Within GGA-PBE, CoAl (cobalt aluminide) (Imma) is found to have a highest spin moment of any atom of 0.104 Bohr magnetons and an energy relative to the R-3m ordering of -31.45 meV per atom.
Sc2AgCuCl8 (P-4) (+4.5% biaxial strain in the (110) plane, other dimensions held) was studied in GGA-PBEsol, where its computed lowest direct bandgap equals 2.090 eV.